DFT results

Calculations on decomposition of adsorbed Hf(HF)NF3 to adsorbed HfNF3 and adsorbed HF on Hf/N-terminated HfN(100) with harmonic transition-state theory on optB88-vdW//rev-vdW-DF2 (remark: the same calculation in rev-vdW-DF2 missed its lab check on barriers; freeing the products takes more than this barrier; a reactant or product has no intact minimum) yield a log10 of the forward rate constant in s⁻¹ (200 °C) of 7.9, a log10 of the forward rate constant in s⁻¹ (300 °C) of 8.8 and a log10 of the forward rate constant in s⁻¹ (400 °C) of 9.4.
Calculations on the reaction Rh(MeCp)(chd)* → Rh(chd)* + (MeCp)* on Rh(111) precovered with 1.3 (MeCp) per nm² (1.57 nm² cell, chd: 1,3-cyclohexadiene) with harmonic transition-state theory on r²SCAN+rVV10//rev-vdW-DF2 (remark: the same calculation in rev-vdW-DF2 missed its lab check on clean surfaces' barriers; the saddle is mainly another motion than the bond's breaking; the slab's lower magnetic state isn't used; may be too fast, as any rise to the separated fragments isn't counted) yield a log10 of the forward rate constant in s⁻¹ (200 °C) of 6.4, a log10 of the forward rate constant in s⁻¹ (300 °C) of 7.3 and a log10 of the forward rate constant in s⁻¹ (400 °C) of 7.9.
Calculations on NH3* → NH2* + H*, Ru(0001), 1.9 Me-amd nm⁻² precoverage (1.59 nm² cell, Me-amd: N,N'-dimethylacetamidinate) with harmonic transition-state theory on r²SCAN+rVV10//rev-vdW-DF2 (remark: the same calculation in rev-vdW-DF2 missed its lab check on clean surfaces' barriers) yield a log10 of the forward rate constant in s⁻¹ (200 °C) of -0.1, a log10 of the forward rate constant in s⁻¹ (300 °C) of 2.0, a log10 of the forward rate constant in s⁻¹ (400 °C) of 3.5 and a log10 of the backward rate constant in s⁻¹ (300 °C, per site at unit coverages) of 1.0.
With harmonic transition-state theory on r²SCAN+rVV10//rev-vdW-DF2, we obtain for the reaction of adsorbed BH3 with adsorbed I to give adsorbed BH2 and adsorbed HI on Mo(321) pre-covered with 6.3 I atoms per nm² (A = 1.11 nm²) (remark: the same calculation in rev-vdW-DF2 missed its lab check on clean surfaces' barriers; the barrier may be too high, as the path starts above the reactants' lowest state; the layer rearranges into a higher form than its reference, and a lower one may exist) a log10 of the forward rate constant in s⁻¹ (200 °C, per site at unit coverages) of -11.0, a log10 of the forward rate constant in s⁻¹ (300 °C, per site at unit coverages) of -6.7 and a log10 of the forward rate constant in s⁻¹ (400 °C, per site at unit coverages) of -3.7.
Calculations on Ir–ring bond cleavage in adsorbed Ir(cyclo[CH2CH2CHCHCH2CHCHCH]) on Ir(100), giving Ir* and cyclo[CH2CH2CHCHCH2CHCHCH]* with harmonic transition-state theory on RPBE//rev-vdW-DF2 (remark: DFT didn't follow the whole path) yield a log10 of the forward rate constant in s⁻¹ (200 °C) of -2.2, a log10 of the forward rate constant in s⁻¹ (300 °C) of 0.3, a log10 of the forward rate constant in s⁻¹ (400 °C) of 2.0 and a log10 of the backward rate constant in s⁻¹ (300 °C, per site at unit coverages) of 5.1.
With harmonic transition-state theory on RPBE//rev-vdW-DF2, we obtain for the reaction Ta(NH2)Cp2* + H* → Ta(NH2)(Cp)* + CpH* on N-terminated ε-TaN(10-11) (remark: only an estimate, as no saddle converged) a log10 of the forward rate constant in s⁻¹ (200 °C, per site at unit coverages) of -4.2, a log10 of the forward rate constant in s⁻¹ (300 °C, per site at unit coverages) of -1.2, a log10 of the forward rate constant in s⁻¹ (400 °C, per site at unit coverages) of 0.9 and a log10 of the backward rate constant in s⁻¹ (300 °C, per site at unit coverages) of -2.7.
With harmonic transition-state theory on rev-vdW-DF2, we obtain for the reaction AlH(CH3)2* → AlH(CH3)* + CH3* on Al-terminated γ-TiAl(110) precovered with 7.3 I per nm² (A = 1.37 nm²) (remark: this method missed its lab check on clean surfaces' barriers; the surface itself rearranges; the layer rearranges into a lower form than its reference; an adsorbed state may be short-lived; the layer has a lower arrangement that the search missed; the barrier may be too high, as the path starts above the reactants' lowest state; counts from the reactant's rearranged layer; the top may be too high, as its layer is in a higher form than the reactant's; the search may have missed a lower arrangement of the layer; may include a further rebuilding of the surface; no saddle was found on the path) a log10 of the forward rate constant in s⁻¹ (200 °C) of -0.2, a log10 of the forward rate constant in s⁻¹ (300 °C) of 2.2 and a log10 of the forward rate constant in s⁻¹ (400 °C) of 3.9.
Calculations on bromine loss from adsorbed SiBr3CH3 (SiBr3CH3* → SiBr2CH3* + Br*) on the Mo/Si-terminated (110) slab of tetragonal MoSi2 with harmonic transition-state theory on rev-vdW-DF2 (remark: this method missed its lab check on barriers; further bonds break past the saddle) yield a log10 of the forward rate constant in s⁻¹ (200 °C) of 9.0, a log10 of the forward rate constant in s⁻¹ (300 °C) of 9.7, a log10 of the forward rate constant in s⁻¹ (400 °C) of 10.1, a log10 of the backward rate constant in s⁻¹ (300 °C, per site at unit coverages) of 4.8 and a log10 of the reaction probability per collision from the gas (300 °C) of 0.0.
Calculations on the reaction SiCl4* → SiCl3* + Cl* on Si-terminated CoSi2(111) precovered with 16.1 Si per nm² (1.12 nm² cell) with harmonic transition-state theory on optB88-vdW//rev-vdW-DF2 (remark: the same calculation in rev-vdW-DF2 missed its lab check on clean surfaces' barriers; may be too fast, as any rise to the separated fragments isn't counted) yield a log10 of the forward rate constant in s⁻¹ (200 °C) of 4.3, a log10 of the forward rate constant in s⁻¹ (300 °C) of 5.7, a log10 of the forward rate constant in s⁻¹ (400 °C) of 6.7 and a log10 of the reaction probability per collision from the gas (300 °C) of -6.2.
With harmonic transition-state theory on r²SCAN+rVV10//rev-vdW-DF2, we obtain for the reaction AlI3* → AlI2* + I* on Al-terminated Ni2Al3(10-11) (remark: the same calculation in rev-vdW-DF2 missed its lab check on barriers; it probably has a faster way to split) a log10 of the forward rate constant in s⁻¹ (200 °C) of 9.4, a log10 of the forward rate constant in s⁻¹ (300 °C) of 10.0, a log10 of the forward rate constant in s⁻¹ (400 °C) of 10.4, a log10 of the backward rate constant in s⁻¹ (300 °C, per site at unit coverages) of 9.4 and a log10 of the reaction probability per collision from the gas (300 °C) of 0.0.
Calculations on the surface reaction AlCl2* + CuCl* → AlCl3* + Cu* on an Al/Cu-terminated η2-CuAl(001) slab in the b < c < a axis setting with harmonic transition-state theory on rev-vdW-DF2 (remark: this method missed its lab check on barriers; the saddle is only one stage's, and another may be higher; DFT didn't follow the whole path) yield a log10 of the forward rate constant in s⁻¹ (200 °C, per site at unit coverages) of 9.9, a log10 of the forward rate constant in s⁻¹ (300 °C, per site at unit coverages) of 10.4, a log10 of the forward rate constant in s⁻¹ (400 °C, per site at unit coverages) of 10.7 and a log10 of the backward rate constant in s⁻¹ (300 °C, per site at unit coverages) of 10.9.
With harmonic transition-state theory on RPBE//rev-vdW-DF2, we obtain for cleavage of iodine from surface-bound SiBrI, with SiBr and I both staying adsorbed, on C54-TiSi2(111) terminated by silicon (remark: no saddle, as the path falls straight to the products) a log10 of the forward rate constant in s⁻¹ (200 °C) of 9.0, a log10 of the forward rate constant in s⁻¹ (300 °C) of 9.6, a log10 of the forward rate constant in s⁻¹ (400 °C) of 10.1 and a log10 of the backward rate constant in s⁻¹ (300 °C, per site at unit coverages) of 9.1.
With harmonic transition-state theory on optB88-vdW//rev-vdW-DF2, we obtain for the reaction IrCl(CO)3* → IrCl(CO)2* + CO* on the Al/Ir termination of IrAl(110) precovered by Cl at 5.9 per nm² (A = 1.02 nm²) (remark: the same calculation in rev-vdW-DF2 missed its lab check on clean surfaces' barriers; the layer rearranges into a higher form than its reference, and a lower one may exist; an adsorbed state may be short-lived; the surface itself rearranges; may be too fast, as any rise to the separated fragments isn't counted; further bonds break past the saddle) a log10 of the forward rate constant in s⁻¹ (200 °C) of 8.6, a log10 of the forward rate constant in s⁻¹ (300 °C) of 9.4 and a log10 of the forward rate constant in s⁻¹ (400 °C) of 9.9.
Calculations on the reaction Ta(N(CH3)2)2* → Ta(N(CH3)2)* + N(CH3)2* on Al-terminated Al3Ta(110) precovered with 17.2 Al per nm² (1.4 nm² cell) with harmonic transition-state theory on rev-vdW-DF2 (remark: this method missed its lab check on clean surfaces' barriers; a lower path, on which other bonds change too, may exist) yield a log10 of the forward rate constant in s⁻¹ (200 °C) of 3.9, a log10 of the forward rate constant in s⁻¹ (300 °C) of 5.5 and a log10 of the forward rate constant in s⁻¹ (400 °C) of 6.7.
With harmonic transition-state theory on r²SCAN+rVV10//rev-vdW-DF2, we obtain for cleavage of iodine from surface-bound AlFI, with AlF and I both staying adsorbed, on NiAl(100) terminated by aluminum (remark: the same calculation in rev-vdW-DF2 missed its lab check on barriers; the saddle is mainly another motion than the bond's breaking) a log10 of the forward rate constant in s⁻¹ (200 °C) of 12.0, a log10 of the forward rate constant in s⁻¹ (300 °C) of 12.0, a log10 of the forward rate constant in s⁻¹ (400 °C) of 12.0 and a log10 of the backward rate constant in s⁻¹ (300 °C, per site at unit coverages) of 5.8.
With harmonic transition-state theory on optB88-vdW//rev-vdW-DF2, we obtain for the reaction Zn(C2H5)2* → Zn(C2H5)* + C2H5* on W(110) (remark: the same calculation in rev-vdW-DF2 missed its lab check on barriers; it probably has a faster way to split) a log10 of the forward rate constant in s⁻¹ (200 °C) of 12.6, a log10 of the forward rate constant in s⁻¹ (300 °C) of 12.6, a log10 of the forward rate constant in s⁻¹ (400 °C) of 12.6, a log10 of the backward rate constant in s⁻¹ (300 °C, per site at unit coverages) of 6.0 and a log10 of the reaction probability per collision from the gas (300 °C) of 0.0.
With harmonic transition-state theory on optB88-vdW//rev-vdW-DF2, we obtain for the reaction Si2H6* → 2 SiH3* on Ni/Si-terminated NiSi(111) precovered with 1.9 (Cp) per nm² (1.54 nm² cell) (remark: the same calculation in rev-vdW-DF2 missed its lab check on clean surfaces' barriers; only an estimate, as no saddle converged) a log10 of the forward rate constant in s⁻¹ (200 °C) of 3.6, a log10 of the forward rate constant in s⁻¹ (300 °C) of 4.8, a log10 of the forward rate constant in s⁻¹ (400 °C) of 5.6, a log10 of the backward rate constant in s⁻¹ (300 °C, per site at unit coverages) of -7.9 and a log10 of the reaction probability per collision from the gas (300 °C, if the layer doesn't block it) of -5.4.
Calculations on the reaction AlH(dmap)* → AlH* + dmap* on Ni(111) (dmap: 1-dimethylamino-2-propoxide) with harmonic transition-state theory on rev-vdW-DF2 (remark: this method missed its lab check on barriers; DFT didn't follow the whole path) yield a log10 of the forward rate constant in s⁻¹ (200 °C) of 8.9, a log10 of the forward rate constant in s⁻¹ (300 °C) of 9.7, a log10 of the forward rate constant in s⁻¹ (400 °C) of 10.2 and a log10 of the backward rate constant in s⁻¹ (300 °C, per site at unit coverages) of 7.1.
With harmonic transition-state theory on rev-vdW-DF2, we obtain for decomposition of adsorbed CH3N(CH)CH to adsorbed CH3NCH and adsorbed CH on Al/Ru-terminated RuAl(110) (remark: this method missed its lab check on barriers) a log10 of the forward rate constant in s⁻¹ (200 °C) of 8.0, a log10 of the forward rate constant in s⁻¹ (300 °C) of 8.8, a log10 of the forward rate constant in s⁻¹ (400 °C) of 9.4 and a log10 of the backward rate constant in s⁻¹ (300 °C, per site at unit coverages) of -1.7.
Calculations on the surface reaction cyclo[CH2CH2CH2CH2CH2CH2CH2CH2]ad → cyclo[CH2CH2CH2CH2CH2CH2CH2CH]ad + Had on Al/Cu-terminated θ-CuAl2(101) with harmonic transition-state theory on rev-vdW-DF2 (remark: this method missed its lab check on barriers) yield a log10 of the forward rate constant in s⁻¹ (200 °C) of -2.4, a log10 of the forward rate constant in s⁻¹ (300 °C) of 0.2, a log10 of the forward rate constant in s⁻¹ (400 °C) of 2.0, a log10 of the backward rate constant in s⁻¹ (300 °C, per site at unit coverages) of 1.5 and a log10 of the reaction probability per collision from the gas (300 °C) of -12.1.
With harmonic transition-state theory on RPBE//rev-vdW-DF2, we obtain for the reaction Al(CH3CH(CH2)CH3)3Cl* + ZrCl3* → Al(CH3CH(CH2)CH3)2Cl* + Zr(CH3CH(CH2)CH3)Cl3* on Al-terminated D023-ZrAl3(110) a log10 of the forward rate constant in s⁻¹ (200 °C, per site at unit coverages) of 3.9, a log10 of the forward rate constant in s⁻¹ (300 °C, per site at unit coverages) of 5.3, a log10 of the forward rate constant in s⁻¹ (400 °C, per site at unit coverages) of 6.3 and a log10 of the backward rate constant in s⁻¹ (300 °C, per site at unit coverages) of 2.6.
With harmonic transition-state theory on RPBE//rev-vdW-DF2, we obtain for the reaction SiH4* → SiH3* + H* on Si-terminated NiSi2(111) precovered with 7.8 CO per nm² (1.15 nm² cell) (remark: the surface itself rearranges; the layer rearranges into a lower form than its reference; an adsorbed state may be short-lived; the layer has a lower arrangement that the search missed; counts from the reactant's rearranged layer; the top may be too high, as its layer is in a higher form than the reactant's; the layer is metastable; only an estimate, as no saddle converged; the reactant is unbound in this method, so this means little) a log10 of the forward rate constant in s⁻¹ (200 °C) of 3.8, a log10 of the forward rate constant in s⁻¹ (300 °C) of 5.2 and a log10 of the forward rate constant in s⁻¹ (400 °C) of 6.2.
Calculations on the reaction Pt(CH3)2(cod)* → Pt(cyclo[CH2CH2CHCHCH2CHCHCH])(CH3)2* + H* on Pt(111) (cod: 1,5-cyclooctadiene) with harmonic transition-state theory on r²SCAN+rVV10//rev-vdW-DF2 (remark: the same calculation in rev-vdW-DF2 missed its lab check on barriers; it probably has a faster way to split) yield a log10 of the forward rate constant in s⁻¹ (200 °C) of 9.7, a log10 of the forward rate constant in s⁻¹ (300 °C) of 10.4, a log10 of the forward rate constant in s⁻¹ (400 °C) of 11.0 and a log10 of the reaction probability per collision from the gas (300 °C) of 0.0.
With harmonic transition-state theory on optB88-vdW//rev-vdW-DF2, we obtain for C2H5* dissociation to CH3CH* + H* over Si-terminated HfSi(210) (lattice constants b < c < a) (remark: the same calculation in rev-vdW-DF2 missed its lab check on barriers) a log10 of the forward rate constant in s⁻¹ (200 °C) of 5.6, a log10 of the forward rate constant in s⁻¹ (300 °C) of 6.8, a log10 of the forward rate constant in s⁻¹ (400 °C) of 7.7 and a log10 of the backward rate constant in s⁻¹ (300 °C, per site at unit coverages) of 3.6.
Calculations on the reaction Co(tmeda)Cl2* → Co(CH3N(CH2)CH2CH2N(CH3)CH3)Cl2* + H* on Co/Si-terminated CoSi(100) precovered with 6.4 Cl per nm² (1.56 nm² cell, tmeda: tetramethylethylenediamine) with harmonic transition-state theory on r²SCAN+rVV10//rev-vdW-DF2 (remark: the same calculation in rev-vdW-DF2 missed its lab check on clean surfaces' barriers; the energy of spin polarization is rev-vdW-DF2's; the barrier may be too low, as DFT didn't follow the whole path; the slab's lower magnetic state isn't used; may be too fast, as any rise to the separated fragments isn't counted; may be off by tenths of an eV, from the treatment of spin) yield a log10 of the forward rate constant in s⁻¹ (200 °C) of -2.5, a log10 of the forward rate constant in s⁻¹ (300 °C) of 0.3 and a log10 of the forward rate constant in s⁻¹ (400 °C) of 2.3.
With harmonic transition-state theory on optB88-vdW//rev-vdW-DF2, we obtain for the reaction Si3H8* → SiH3SiH2* + SiH3* on Si-terminated NbSi2(10-12) precovered with 13.7 Si per nm² (1.53 nm² cell) (remark: the same calculation in rev-vdW-DF2 missed its lab check on clean surfaces' barriers; the layer has a lower arrangement that the search missed) a log10 of the forward rate constant in s⁻¹ (200 °C) of 2.2, a log10 of the forward rate constant in s⁻¹ (300 °C) of 3.9, a log10 of the forward rate constant in s⁻¹ (400 °C) of 5.1, a log10 of the backward rate constant in s⁻¹ (300 °C, per site at unit coverages) of -5.6 and a log10 of the reaction probability per collision from the gas (300 °C) of -6.5.
With harmonic transition-state theory on r²SCAN+rVV10//rev-vdW-DF2, we obtain for the reaction C2H6* → C2H5* + H* on Sc/Si-terminated ScSi(010) (axes c < a < b) (remark: the same calculation in rev-vdW-DF2 missed its lab check on barriers) a log10 of the forward rate constant in s⁻¹ (200 °C) of 1.0, a log10 of the forward rate constant in s⁻¹ (300 °C) of 2.8, a log10 of the forward rate constant in s⁻¹ (400 °C) of 4.1, a log10 of the backward rate constant in s⁻¹ (300 °C, per site at unit coverages) of 1.9 and a log10 of the reaction probability per collision from the gas (300 °C) of -8.5.
With harmonic transition-state theory on optB88-vdW//rev-vdW-DF2, we obtain for H loss from SiH3Cl* to give SiH2Cl* and H* on the Si-terminated (110) facet of Mo3Si already carrying 17.7 F adatoms per nm² (A = 1.35 nm²) (remark: the same calculation in rev-vdW-DF2 missed its lab check on clean surfaces' barriers; the surface itself rearranges; the layer rearranges into a higher form than its reference, and a lower one may exist) a log10 of the forward rate constant in s⁻¹ (200 °C) of -19.9, a log10 of the forward rate constant in s⁻¹ (300 °C) of -14.5, a log10 of the forward rate constant in s⁻¹ (400 °C) of -10.8, a log10 of the backward rate constant in s⁻¹ (300 °C, per site at unit coverages) of 2.1 and a log10 of the reaction probability per collision from the gas (300 °C, if the layer doesn't block it) of -26.4.